formula & system & theory & remark & result \\
\hline
gaseous BaBr & name: barium monobromide & CCSD(T)//ωB97X-D3(BJ) & not checked against measurements & IP_vert 5.01 eV; adiabatic ionization energy 5.04 eV; vertical electron affinity (VEA) 1.03 eV; adiabatic electron affinity 1.11 eV; first VDE of the corresponding monoanion 1.09 eV \\
gaseous AlMe2(SMe) & name: (methanethiolato)dimethylaluminium & B2GP-PLYP-D3(BJ)//ωB97X-D3(BJ) & not checked against measurements & IP_vert 8.98 eV; adiabatic ionization energy 8.53 eV; adiabatic electron affinity 0.11 eV; first VDE of the corresponding monoanion 0.97 eV \\
gaseous Hf(NMe2)3(NEtMe) & name: tris(dimethylamido)(ethylmethylamido)hafnium & ωB97M-V//ωB97X-D3(BJ) & not checked against measurements & IP_vert 7.52 eV; adiabatic ionization energy 6.92 eV \\
gaseous GaMe2(NEt2) & name: (diethylamido)dimethylgallium & r2SCAN-D4//ωB97X-D3(BJ) & this method's mean absolute error is over its lab check's limit & IP_vert 7.50 eV \\
gaseous Ru(C2H4)(CO)3 & name: tricarbonyl(ethylene)ruthenium & PBE0-D3(BJ)//ωB97X-D3(BJ) & not checked against measurements & IP_vert 8.11 eV; adiabatic ionization energy 7.28 eV; vertical electron affinity (VEA) 0.87 eV; adiabatic electron affinity 1.66 eV; first VDE of the corresponding monoanion 2.25 eV \\
gaseous Ru(allyl)(CO)3 & name: (allyl)tricarbonylruthenium & PBE0-D3(BJ)//ωB97X-D3(BJ) & not checked against measurements & IP_vert 7.42 eV; adiabatic ionization energy 6.80 eV; vertical electron affinity (VEA) 1.53 eV; adiabatic electron affinity 2.03 eV; first VDE of the corresponding monoanion 2.65 eV \\
gaseous NbCl4(NCO) & name: tetrachloro(isocyanato)niobium & B2GP-PLYP-D3(BJ)//ωB97X-D3(BJ) & not checked against measurements & IP_vert 11.07 eV; adiabatic ionization energy 10.03 eV; vertical electron affinity (VEA) 2.67 eV; adiabatic electron affinity 3.04 eV; first VDE of the corresponding monoanion 3.28 eV \\
gaseous Sn(NEtMe)3 & name: tris(ethylmethylamido)tin & B2GP-PLYP-D3(BJ)//ωB97X-D3(BJ) & not checked against measurements & IP_vert 6.28 eV; vertical electron affinity (VEA) 1.42 eV; adiabatic electron affinity 2.27 eV; first VDE of the corresponding monoanion 2.72 eV \\
gaseous FeCl2 & name: iron dichloride & PBE0-D3(BJ)//ωB97X-D3(BJ) & not checked against measurements & IP_vert 10.18 eV; adiabatic ionization energy 10.06 eV; vertical electron affinity (VEA) 1.89 eV; adiabatic electron affinity 1.91 eV; first VDE of the corresponding monoanion 1.97 eV \\
gaseous Re(O)H & name: hydridooxorhenium & ωB97M-V//ωB97X-D3(BJ) & not checked against measurements; a ground state's spin is unsure & IP_vert 8.89 eV; adiabatic ionization energy 8.59 eV; vertical electron affinity (VEA) 1.21 eV; adiabatic electron affinity 1.35 eV \\
gaseous RuH & name: ruthenium monohydride & r2SCAN-D4//ωB97X-D3(BJ) & not checked against measurements; not a one-electron transition, so may not be a spectrum's first strong band & IP_vert 8.33 eV \\
gaseous IrOBr4 & name: tetrabromooxoiridium & r2SCAN-D4//ωB97X-D3(BJ) & not checked against measurements; lacks the spin-orbit correction & IP_vert 9.37 eV \\
gaseous GeMe2I2 & name: diiododimethylgermane & PBE0-D3(BJ)//ωB97X-D3(BJ) & not checked against measurements & IP_vert 8.84 eV; adiabatic IP (cation undergoes rearrangement) 8.56 eV; adiabatic electron affinity 1.29 eV \\
gaseous CCl2Br2 & name: dibromodichloromethane & CCSD(T)//ωB97X-D3(BJ) & - & IP_vert 10.59 eV \\
gaseous Te(SH)2 & name: bis(sulfanyl)tellurium & r2SCAN-D4//ωB97X-D3(BJ) & not checked against measurements & IP_vert 8.68 eV; adiabatic ionization energy 8.16 eV; adiabatic electron affinity 1.58 eV; first VDE of the corresponding monoanion 2.58 eV \\
gaseous HfFCl2 & name: dichlorofluorohafnium & B2GP-PLYP-D3(BJ)//ωB97X-D3(BJ) & not checked against measurements & IP_vert 8.13 eV; adiabatic ionization energy 7.86 eV; vertical electron affinity (VEA) 1.29 eV; adiabatic electron affinity 1.32 eV; first VDE of the corresponding monoanion 1.45 eV \\